When dissolved Be in RuAl [Pm-3m] (rich limits set by the pure elements or spontaneous vacancies, ignoring other compounds) is calculated with PBEsol on r2SCAN geometries (remark: the same calculation in r2SCAN missed its lab check; this route is in doubt), the activation energy for Ru-vacancy-mediated diffusion at equilibrium under Ru-rich conditions, referenced to the most stable site is 4.69 eV, the Q (V_Al mechanism, equilibrium, Ru-rich, from the most stable site) is 5.60 eV, the Q (V_Ru mechanism, equilibrium, Al-rich, from the most stable site) is 2.69 eV and the activation energy for Al-vacancy-mediated diffusion at equilibrium under Al-rich conditions, referenced to the most stable site is 8.61 eV.
When dissolved Bi in Ru2Al3 [I4/mmm] (rich limits set by the pure elements or spontaneous vacancies, ignoring other compounds) is calculated with PBEsol on r2SCAN geometries (remark: the same calculation in r2SCAN missed its lab check; this route is in doubt), the activation energy for Ru-vacancy-mediated diffusion at equilibrium under Ru-rich conditions, referenced to the most stable site is 7.75 eV, the Q (V_Al mechanism, equilibrium, Ru-rich, from the most stable site) is 2.98 eV, the Q (V_Ru mechanism, equilibrium, Al-rich, from the most stable site) is 3.59 eV and the activation energy for Al-vacancy-mediated diffusion at equilibrium under Al-rich conditions, referenced to the most stable site is 4.41 eV.
When Cu impurity in RuSi [Pm-3m, No. 221] (chemical-potential range limited by precipitation of the pure elements or by vacancies forming spontaneously, without other compounds as competing phases) is calculated with DFT (r2SCAN) (remark: this method missed its lab check; this route is in doubt), the activation energy for Ru-vacancy-mediated diffusion at equilibrium under Ru-rich conditions, referenced to the most stable site is 5.88 eV and the Q (V_Ru mechanism, equilibrium, Si-rich, from the most stable site) is 5.07 eV.